Relaxed structures from a DFT study of interstitial Pt in Ta2O5 (C2/c)

They can include metastable forms and reference structures, such as a clean host or a free molecule. Learned potentials proposed many of the starting structures, and made any amorphous part.

A periodic cell (O50PtTa20, charge +1, atomic moments summing to 0.9 μB), relaxed in r2SCAN with forces of up to 0.14 eV/Å left:
71
Lattice="6.4114 -7.3006 0.0282 -7.7548 -2.4335 5.341 -5.068 -7.3006 -5.3974" pbc="T T T"
Ta -0.805 -13.458 -4.135
O -5.4 -6.801 -4.07
Ta -3.598 -10.965 -4.011
Ta -3.626 -6.162 -3.897
O -1.785 -14.978 -3.391
O -1.774 -10.083 -3.42
O -4.273 -9.474 -2.873
O 2.084 -11.903 -2.757
O -0.744 -12.414 -2.616
O -7.165 -10.023 -2.573
O -0.867 -7.533 -2.56
O -3.232 -11.812 -2.055
O 3.18 -9.417 -2.007
O -3.314 -6.942 -2.026
O -6.049 -12.627 -1.509
Ta -7.834 -8.522 -1.475
Ta -1.389 -10.947 -1.433
O -6.059 -7.815 -1.389
Ta -1.421 -6.029 -1.421
O 0.352 -5.361 -1.363
Ta -4.201 -13.317 -1.306
O 0.371 -10.187 -1.35
Ta -4.296 -8.544 -1.284
Ta 2.132 -6.08 -1.276
Ta 2.126 -10.886 -1.156
O -8.869 -11.813 -0.754
O -2.457 -14.276 -0.732
O -2.44 -9.415 -0.711
O 3.938 -7.012 -0.688
O -2.436 -4.502 -0.687
O -4.966 -10.058 -0.195
O 1.436 -7.579 -0.156
O -4.935 -5.148 -0.188
O 1.465 -2.705 -0.181
O -5.025 -14.78 -0.097
O -7.961 -14.463 -0.033
O -1.279 -11.943 0.088
O -7.881 -9.45 0.105
O -1.434 -7.032 0.123
O -1.41 -2.167 0.148
O -3.678 -12.421 0.58
O -10.413 -10.059 0.605
O -3.937 -7.68 0.642
O 2.448 -5.24 0.688
O -3.935 -2.774 0.676
Pt -6.226 -13.188 0.781
Ta -8.638 -10.912 1.211
Ta -2.091 -8.542 1.225
Ta -8.48 -6.11 1.223
Ta -2.062 -3.676 1.25
O -0.324 -9.261 1.33
O -6.711 -6.873 1.264
O -0.304 -4.391 1.326
Ta -4.881 -10.967 1.411
Ta 1.429 -8.523 1.424
Ta -4.97 -6.146 1.364
O -6.814 -11.431 1.524
O -3.093 -10.094 1.983
O -9.563 -7.616 1.957
O -3.123 -5.217 1.961
O -5.583 -9.441 2.498
O -5.648 -4.615 2.455
O 0.799 -7.036 2.558
O -2.09 -7.561 2.783
O -8.457 -5.149 2.791
O -4.624 -6.946 3.311
O -4.62 -2.1 3.333
Ta -2.809 -6.049 3.841
Ta -2.75 -10.954 3.933
O -0.992 -10.211 4.006
Ta -5.643 -3.648 4.006
